First-principles data

Calculations on ScSbCr2O6 in R3 with DFT (PBEsol) (remark: not the ground state) yield a net magnetization of 0.60 μB per atom. With r2SCAN+rVV10, we obtain for Cu₂FeI₄ in I-42m a net magnetization of 0.00 μB per atom. Calculations on F₆Mn₂Sr in P-31m with r2SCAN+SOC yield a net magnetization of 1.11 μB per atom. Calculations on PtS₂Se₄V₂ in P3m1 with rVV10+SOC yield a net magnetization of 0.24 μB per atom. Calculations on Al₃Fe₄ in I4/mmm with r2SCAN meta-GGA yield a net magnetization of 1.33 μB per atom. Calculations on CoPt2Cu in C2/m with HSE06 hybrid DFT yield a net magnetization of 0.64 μB per atom. With DFT (PBEsol), we obtain for CoAuCu in P3m1 (+3% biaxial strain in the (11-20) plane) a net magnetization of 0.57 μB per atom. With HISS, we obtain for NNd₃Sr in Pm-3m a net magnetization of 2.37 μB per atom. With DFT (PBEsol), we obtain for Co₅Nb in Cmmm a net magnetization of 0.78 μB per atom. With mBEEF, we obtain for Mo2TiTe6 in R-3 (on the lattice of Hf2TiTe6) a net magnetization of 0.46 μB per atom. With MS-B86bl, we obtain for Mn₂V in C2/m (in the VMo₂ lattice) (remark: doubtful) a net magnetization of 1.42 μB per atom. With PBEsol+SOC, we obtain for CoNiPt₂ in P-1 a net magnetization of 0.76 μB per atom.